At the r2SCAN level, the (010) surface of Ag2AuGaF6 [C2/m] (8.5 Å film) shows an ionization energy of 6.75 eV. According to N12, a (110)-oriented Ca₂Hf₃O₈ surface [C2/m] (16.4 Å thick layer) has an ionization energy of 5.76 eV. According to r2SCAN, a (11-20)-oriented Ga₂Al₂N₃P surface [R3m] (6.5 Å thick layer) has an ionization energy of 5.11 eV. At the PBEsol level, a (110)-oriented Ag₂Cr₂SnS₆ surface [C2/m] (10.3 Å thick layer) shows an ionization energy of 5.22 eV. At the HISS level, a (100)-oriented NaLiZnO₂ surface [C2/m] (10.5 Å thick layer) shows an ionization energy of 5.57 eV. At the r2SCAN+rVV10 level, an ultrathin sheet of HfTiS₄ [C2/m] (1-layer-thick film) shows an ionization energy of 6.41 eV. According to HSEsol, the (100) surface of Ca3HfZr2N6 [C2/m] (14.1 Å film) has an ionization energy of 3.85 eV. According to r2SCAN, a (100)-oriented RbSr₂TaO₅ surface [Immm] (8.0 Å thick layer) has an ionization energy of 3.72 eV.